DFT results

- AlN(0001), with three F for every four top Al atoms, surface Al atom (bonded to 3 N, and to Cl of the adsorbate; 1.8 Å below the adsorbate-free surface's top heavy atom; one of 2 alike) beside intact adsorbed SiH2Cl2, coverage 1.00 per nm²: r2SCAN ΔSCF on r2SCAN+rVV10 geometries (remark: its lab check passed, but had no case like this; the slab has an unscreened polarization field; the slab's own field lowers the top's lines by roughly 0.55 eV against the substrate's; at best metastable, as a reacted form is lower; a bond of the surface opens) aluminum 2p3/2 core-electron binding energy shift (ΔCEBE) from the same level in the substrate 0.39 eV, initial-state contribution to the Al 2p3/2 core-level shift relative to the substrate peak 0.29 eV